Crystal & Space group & System & Method & Remark & Result \\
\hline
bond scission of adsorbed IrO3 that gives IrO2* and O* on iridium (211) & - & - & optB88-vdW//rev-vdW-DF2 & this method puts whole depositions too far uphill & ΔE_rxn (species adsorbed separately) -1.39 eV \\
Si0.5Ge0.5(100)-(2×1), with one H on each dimer atom versus amorphous SiO2 with 4.1 OH per nm² & - & initial uptake of PH3 with no inhibitor, precursor at 10 Pa & transition-state theory on r2SCAN+rVV10 (no better than guessing on published processes) & this method missed its lab check on sticking probabilities; first steps on ideal surfaces, not a film's selectivity; one patch of a glass that a learned potential made; the limits are for a further step that takes 1 s or no time; the slab has a lower form; this approach missed its lab check on selectivity & lower bound on the uptake rate ratio of hydrogen-terminated SiGe to SiO2 at 400 °C (in orders of magnitude) 3.2; lower bound on the uptake rate ratio of hydrogen-terminated SiGe to SiO2 at 500 °C (in orders of magnitude) 1.3; lower bound on the uptake rate ratio of hydrogen-terminated SiGe to SiO2 at 600 °C (in orders of magnitude) 0.2; upper bound on the base-10 logarithm of the ratio of the uptake rate on hydrogen-passivated SiGe to that on SiO2 at 400 °C 7.1; upper bound on the base-10 logarithm of the ratio of the uptake rate on hydrogen-passivated SiGe to that on SiO2 at 500 °C 7.2; upper bound on the base-10 logarithm of the ratio of the uptake rate on hydrogen-passivated SiGe to that on SiO2 at 600 °C 6.4 \\
free-standing wurtzite (P6_3mc) GaN(10-10) slab with 4 cation layers & - & no adsorbates & HSE06 on r2SCAN+rVV10 geometries & this method missed its lab check; the k-mesh can miss a band edge & ionisation potential from the bulk valence band maximum averaged over the two faces 6.47 eV \\
the gas-phase reaction P(NMe2)3 + HF → PF(NMe2)2 + HNMe2 & - & - & transition-state theory on ωB97M(2)//PBE0-D3(BJ) & not checked against measurements; the barrier from the reactants' complex may be much higher & log10 of the pseudo-first-order rate constant in s⁻¹ at 100 Pa of co-reactant and 200 °C -4.9; log10 of the pseudo-first-order rate constant in s⁻¹ at 100 Pa of co-reactant and 300 °C -3.6; log10 of the pseudo-first-order rate constant in s⁻¹ at 100 Pa of co-reactant and 400 °C -2.7 \\
an isolated pair of neutral Cl and Kr atoms & - & lowest electronic state found, spin-unrestricted & scalar-relativistic r2SCAN & - & twice the total spin projection (2S_z) at 0.5 Å 3; twice the total spin projection (2S_z) at 0.6 Å 3; twice the total spin projection (2S_z) at 0.7 Å 3; twice the total spin projection (2S_z) at 0.8 Å 1; twice the total spin projection (2S_z) at 0.9 Å 1; twice the total spin projection (2S_z) at 1 Å 1 \\
Si dangling bond back-bonded to three O atoms near the interface of SiO2 on the polar (0001) and (000-1) faces of 4H-SiC & - & 4.6 Å into the amorphous SiO2 from interface 1, the Si face, (0001), of 4H-SiC against SiO2, total charge 0, reaction: Si-Cl + H2O → Si-OH + HCl & HISS & one path at one site in one model; the bonds that change differ from those named; an end point may not be fully relaxed; the path dips below its end; the products have a lower arrangement; not checked against measurements & reverse activation energy 1.37 eV; reaction energy, ΔE 0.04 eV \\
AlCl3F* ⟶ AlCl2F* + Cl* at the Al-terminated (110) facet of γ-phase TiAl & - & - & harmonic transition-state theory on r2SCAN+rVV10//rev-vdW-DF2 & the same calculation in rev-vdW-DF2 missed its lab check on barriers; the slab's lower magnetic state isn't used & log₁₀ of the forward rate constant kf (s⁻¹) at 200 °C 12.2; log₁₀ of the forward rate constant kf (s⁻¹) at 300 °C 12.3; log₁₀ of the forward rate constant kf (s⁻¹) at 400 °C 12.3; common logarithm of the rate constant of the back reaction in s⁻¹ per site, at 300 °C and unit coverages 10.2 \\
surface-bound SiH3SiH on silicon-terminated tetragonal WSi2(112) & - & - & rev-vdW-DF2 & - & nearest-neighbour distance from adsorbate Si to surface Si 2.28 Å; shortest adsorbate-to-substrate Si–W bond distance 2.63 Å; maximum Si–H bond distance in the adsorbate 1.50 Å; Si–Si bond length in the adsorbate 2.34 Å \\
4H-silicon carbide & - & B-H pair (B_Si–H_i), 4H polytype, charge -1, spin 1/2, on the hexagonal site of Si, about C3v symmetry, nucleus: C with 1 H at 1.09 Å and 3 Si at 1.85 Å, 2.8 Å from the atom with the most spin & PBEsol on HSE06 geometries & - & A_iso(¹³C) 23.0 MHz; dipolar part of the ¹³C hyperfine interaction, (A∥ − A_iso)/2 2.79 MHz; local spin population from Voronoi analysis 0.022 electrons \\
cubic indium arsenide & F-43m & P incorporated on the As sublattice (P_As) & r2SCAN+rVV10 with HSE06 band edges & this method missed its lab check & only stable charge state q 0.00 e \\
In-Zn-O in the amorphous phase (In:Zn at. ratio 1:3) & - & Zn atom (bonded to 4 O; to 5 O without the defect; 2.11 Å from the defect) at an O vacancy holding two H (charge +2; as one H on metal and a hydroxyl; the missing O was bonded to 2 In and 2 Zn; nearest metals Zn at 1.8 Å, Zn at 2.3 Å, In at 2.5 Å, In at 2.6 Å and Zn at 2.8 Å) & DFT (r2SCAN) & not checked against measurements; a learned potential made the glass; without the cell's charged background, about 0.2 eV higher per unit of positive charge; with the core hole its sign may differ & initial-state zinc 1s core-electron binding energy minus its mean value in the film without defects 0.21 eV; initial-state Zn 1s core-level binding energy shift relative to the same atom in the defect-free structure 0.50 eV \\
clean (100)-oriented TiN surface & - & reaction [C4H9S]* + Ru(dmbd)(CO)3 → [C4H9S]Ru(dmbd)(CO)2* + CO (Ru(dmbd)(CO)3 = tricarbonyl(2,3-dimethylbutadiene)ruthenium) at a full inhibitor layer of butanethiol (bound by BuSH → C4H9S* + ½ H2; 5.6 per nm²), 1.78 nm² periodic slab, gas held at 10 Pa & transition-state theory on rev-vdW-DF2//r2SCAN+rVV10 & not checked against measurements; from a constrained structure, not a true saddle; the reference layer relaxed to a lower form; with estimated vibrations & lg of the reactive collision probability at the surface at 250 °C -57.1 \\
hydroxylated (0001) surface of α-Al2O3 with a bridging OH density of 15.3 nm⁻² & - & Hf atom (bonded to 4 O, and to O of the surface) of intact adsorbed Hf(OiPr)4, surface coverage 0.73 nm⁻² & r2SCAN ΔSCF on r2SCAN+rVV10 geometries & not checked against measurements; less sure for a transition metal in a compound & core-level Hf 4f7/2 binding-energy shift (relative to Hf bonded to 4 O in gaseous Hf(OiPr)4) -0.48 eV; initial-state part of the Hf 4f7/2 shift (relative to Hf bonded to 4 O in gaseous Hf(OiPr)4) 0.34 eV; final-state (screening) part of the Hf 4f7/2 shift (relative to Hf bonded to 4 O in gaseous Hf(OiPr)4) -0.82 eV \\
SiH2(NEt2)2 adsorbed on hydroxylated monoclinic HfO2(-111), with 2.3 terminal OH, 2.3 bridging OH and 2.3 H2O per nm² & - & adsorbed without dissociation, 0.57/nm² & r2SCAN+rVV10 & - & deformation energy of the substrate 0.08 eV; adsorbate deformation energy 0.06 eV; interaction energy between the distorted adsorbate and distorted surface -1.24 eV; nonlocal vdW term of the adsorption energy -0.66 eV \\
NH3 adlayer on the Al/Ni-terminated NiAl(110) surface & - & surface cell area 0.94 nm² & rev-vdW-DF2 & - & work function at an adsorbate density of 4.3 nm⁻² 2.35 eV; layer-averaged Bader charge of the adsorbates at a surface density of 4.3 nm⁻² -0.14 e; work function at an adsorbate density of 5.3 nm⁻² 2.23 eV; layer-averaged Bader charge of the adsorbates at a surface density of 5.3 nm⁻² -0.16 e; work function at an adsorbate density of 6.4 nm⁻² 2.19 eV; layer-averaged Bader charge of the adsorbates at a surface density of 6.4 nm⁻² -0.18 e \\
Σ17 (410)[001] symmetric tilt grain boundary in L12 Al3Sc & - & - & RPBE & not checked against measurements & σGB (grain boundary energy) 0.767 J/m² \\
wurtzite GaN with Lu on 8.33% of the cation sites & - & (0001) film at -3% biaxial strain, one quasi-random Ga44Lu4N48 cell & r2SCAN+rVV10 & not checked against measurements & ε⊥(0) relative to c at fixed strain 9.22; static dielectric constant along c at fixed strain 10.56 \\
the reaction AlHF2* → AlF2* + H* on Ru(0001) & - & - & r2SCAN+rVV10//rev-vdW-DF2 & the same calculation in rev-vdW-DF2 missed its lab check & intrinsic activation energy of the surface step, from the adsorbed reactant 0.07 eV; transition-state energy relative to the gas-phase reactant -2.80 eV \\
Ta(CH3NCH2)(N(CH3)2)4 adsorbed on Si-terminated TaSi2(10-12) & - & - & rev-vdW-DF2 & - & net QTAIM charge on the adsorbate -0.83 e; work function shift on adsorption at 1 adsorbate per 2.04 nm² -1.52 eV; wavenumber of the stiffest harmonic adsorbate mode 3075 cm^-1 \\
reaction Ni(tmeda)* → Ni(CH3N(CH3)CH2CHN(CH3)CH3)* + H* on Ni(111) & - & tmeda: tetramethylethylenediamine & rev-vdW-DF2 & this method missed its lab check; the barrier may be too low, as DFT didn't follow the whole path & intrinsic activation energy of the surface step, from the adsorbed reactant 1.49 eV \\
In/Mo co-substituted anatase TiO2 with 2 In and 1 Mo on the Ti sublattice per 8 f.u. & - & most stable of the configurations tested, unstressed, P1 space group & r2SCAN+rVV10 & not checked against measurements & O character of the VBM 0.97; Ti character of the CBM 0.96 \\
missing gallium atom with added H near the interface of amorphous HfO2 on amorphous InGa3Zn2O8 & - & z = 3.0 Å into amorphous InGa3Zn2O8, with z = 0 at interface 1 & HISS & one site in one model; includes a wider rearrangement of the stack; not checked against measurements & hydrogen binding energy (positive when bound, relative to the free atom) for a charge-conserving reaction at q = 0 4.07 eV; hydrogen binding energy (positive when bound, relative to the free atom) for a charge-conserving reaction at q = -1 3.79 eV; energy required to remove the H atom to a free atom, with the Fermi level at the CBM of amorphous InGa3Zn2O8 3.36 eV \\
gaseous Ru(Me-amd)⁺ & - & triplet, cation of: (N,N'-dimethylacetamidinato)ruthenium & ωB97X-D3(BJ) & - & Hirshfeld partial charge on ruthenium 0.68 e; Hirshfeld charge on the N,N'-dimethylacetamidinato ligand 0.32 e; Hirshfeld spin population on the Ru atom 1.75; Hirshfeld spin population on the N,N'-dimethylacetamidinato ligand 0.25 \\
the gas-phase abstraction NbF5 + CH3 → NbF4 + CH3F & - & - & transition-state theory with Eckart tunneling on r2SCAN-D4//ωB97X-D3(BJ) & not checked against measurements & log10 of the high-pressure-limit rate constant (cm³ molecule⁻¹ s⁻¹) at 100 °C -24.2; log10 of the high-pressure-limit rate constant (cm³ molecule⁻¹ s⁻¹) at 200 °C -21.7; log10 of the high-pressure-limit rate constant (cm³ molecule⁻¹ s⁻¹) at 300 °C -20.0; log10 of the high-pressure-limit rate constant (cm³ molecule⁻¹ s⁻¹) at 400 °C -18.8 \\
single-atom Zn adsorbate on the Co(0001) facet & - & - & optB88-vdW//rev-vdW-DF2 & the same calculation in rev-vdW-DF2 missed its lab check & adsorption energy, with more negative values meaning stronger binding -1.36 eV; ΔE_form vs. Zn(s) -0.30 eV \\
palladium silicide & P-62m & (10-11) face, outer planes as cut: Pd/Pd/Pd/Si at depths of 0.0/0.3/0.8/1.0 Å & optB88-vdW//rev-vdW-DF2 & not checked against measurements & γ_surf (at mid-range chemical potentials) 1.64 J/m² \\
gas-phase reaction IrI3 + NH3 → IrI2(NH2) + HI & - & - & transition-state theory on PBE0-D3(BJ) & not checked against measurements; the saddle lies below the separated products; a ground state's spin is unsure; the products need a change of spin; the barrier from the reactants' complex may be much higher & log10 of the pseudo-first-order rate constant in s⁻¹ at 100 Pa of co-reactant and 200 °C -3.1; log10 of the pseudo-first-order rate constant in s⁻¹ at 100 Pa of co-reactant and 300 °C -2.1; log10 of the pseudo-first-order rate constant in s⁻¹ at 100 Pa of co-reactant and 400 °C -1.3 \\
interstitial H near the interface of pseudomorphic Al0.25Ga0.75N on GaN(0001) & - & 5.0 Å into the Al0.25Ga0.75N from interface 1, the Ga face, (0001), of GaN against Al0.25Ga0.75N, bonded to 1 N at charge +1, bonded to 1 Al + 2 Ga at charge -1, Fermi level at the VBM of GaN, against H2 molecules & hybrid DFT (HSE06) & one site in one model; not checked against measurements & formation energy for a defect charge of +1 -0.58 eV; formation energy for a defect charge of 0 2.99 eV; formation energy for a defect charge of -1 4.97 eV \\
AlAs4In3 & P-43m & Si incorporated on the As sublattice (Si_As), ordered alloy, chemical potentials referenced to the elemental phases & hybrid DFT (HSE06) & not checked against measurements & defect formation energy at mid-gap 1.81 eV; energetically most favorable charge state, Fermi level halfway between VBM and CBM -1 e; E_form at the VBM (q = -1) 2.33 eV \\
rutile germanium dioxide & P42/mnm & Ag incorporated on the Ge sublattice (Ag_Ge), lowest-energy structure taken separately for each charge & DD-r2SCAN & not checked against measurements & defect relaxation volume for q = 0 7.7 Å³ \\
InGaZnO4 & P2/m & Ir on Ga's site, with its cations ordered, net spin 1 μB at charge +1 and 2 μB at charge 0 & DFT (r2SCAN) & from an extrapolated curve; such values missed their lab check & lattice relaxation energy in charge state 0, starting from the relaxed structure of charge state +1 0.98 eV; Huang–Rhys factor S for relaxation in charge state 0 from the geometry of charge state +1 26 \\
CHCHCH* fragmentation step giving C2H2* + CH* on an Mo(110) slab & - & - & optB88-vdW//rev-vdW-DF2 & the same calculation in rev-vdW-DF2 missed its lab check & intrinsic activation energy of the surface step, from the adsorbed reactant 0.18 eV \\